KFe(SeO4)2 [R-3]; r2SCAN+U; atomic volume: 14.6 Å³ per atom